Computed values

Ti2N [P42/mnm], F_i migration, highest saddle point on the [001] migration path, F adjacent to 4 Ti and 4 N | r²SCAN | nearest F–Ti separation: 2.08 angstrom | nearest F–N separation: 2.58 angstrom | distance between the F atom and the closest Ti site of the perfect lattice: 1.93 angstrom | site-to-site distance d for the F jump: 1.51 angstrom
TiN [Fm-3m], one F atom captured by the N monovacancy, F with 6 Ti and 12 N neighbors | r²SCAN | nearest F–Ti separation: 2.31 angstrom | nearest F–N separation: 2.98 angstrom | distance from F to the nearest ideal N lattice site (vacant): 0.00 angstrom
AlTiN2 [I41/amd], one F atom captured by the Ti monovacancy, F next to 2 Ti and 5 N and 1 Al, one Al atom moved from its own site to a site of Ti | r²SCAN | nearest F–Ti separation: 2.05 angstrom | nearest F–N separation: 2.10 angstrom | nearest F–Al separation: 2.49 angstrom | distance from F to the nearest ideal Al lattice site (vacant): 0.69 angstrom
Ti [P63/mmc], F_i defect, most favorable position, F 6-fold coordinated by Ti | r²SCAN | nearest F–Ti separation: 2.16 angstrom | distance between the F atom and the closest Ti site of the perfect lattice: 2.05 angstrom